Calculated properties

| formula | space group | method | volume [Å³/atom] |
|---|---|---|---|
| Zn3Al2Te6 | R3, rhombohedral | r2SCAN | 30.4 |
| Sc2Ni3Ge5 | Cmc21, orthorhombic | r2SCAN | 15.1 |